Computed values

formula; space group; system; theory; remark; result
tetragonal TaIrGe; P-42m; -; hybrid DFT (HSE06); -; density of states within about 0.4 eV of the Fermi level 0.078 states/eV per atom
tetragonal V7Pd9; I4/mmm; -; DFT (r2SCAN); -; density of states within about 0.4 eV of the Fermi level 0.985 states/eV per atom
orthorhombic CoSeS; Pmn21; treated as non-magnetic; optB86b-vdW; -; density of states within about 0.4 eV of the Fermi level 0.747 states/eV per atom
trigonal NiSn4; P3121; -; DFT (r2SCAN); -; "density of states within about 0.4 eV of the Fermi level 0.423 states/eV per atom; shear modulus (Hill average) 26.84 GPa; Young's modulus (Hill average) 70.97 GPa; elastic constant C11 102.3 GPa; elastic constant C12 54.42 GPa; elastic constant C13 43.83 GPa"
trigonal Ag8CuBi3; P3m1; -; DFT-PBEsol; doubtful; density of states within about 0.4 eV of the Fermi level 0.359 states/eV per atom
monoclinic MoPt3S8; C2/m; -; r2SCAN+rVV10; -; density of states within about 0.4 eV of the Fermi level 0.285 states/eV per atom
tetragonal La2MnPt3As4; P-4m2; treated as non-magnetic; hybrid DFT (HSE06); -; density of states within about 0.4 eV of the Fermi level 0.314 states/eV per atom
orthorhombic Ag5Al6; Immm; -; AM05; -; density of states within about 0.4 eV of the Fermi level 0.338 states/eV per atom
orthorhombic CaNi2Pd2Al6; Amm2; using the CaNi2Pd2Ga6 cell parameters; hybrid DFT (HSE06); -; density of states within about 0.4 eV of the Fermi level 0.313 states/eV per atom
MnNi2Mg3; P4/mmm; -; hybrid DFT (HSE06); "not the ground state; doubtful: it relaxed to a cell whose proportions differ from the given one's by over 8%"; "density of states within about 0.4 eV of the Fermi level 0.311 states/eV per atom; spin polarisation near the Fermi level 10.85 %; largest spin moment on one atom 4.584 μB"
Ta3PdSi3; C2/m; -; TM; doubtful: the average over energy may be far from the value at the Fermi level itself, and can even change the other way; density of states within about 0.4 eV of the Fermi level 0.406 states/eV per atom
orthorhombic HfIrSi; Pnma; -; vdW-DF2; -; "density of states within about 0.4 eV of the Fermi level 0.557 states/eV per atom; shear modulus (Hill average) 91.22 GPa; Young's modulus (Hill average) 234.5 GPa; Poisson's ratio (Hill average) 0.285; longitudinal speed of sound in a polycrystal 4.817 km/s; transverse speed of sound in a polycrystal 2.639 km/s"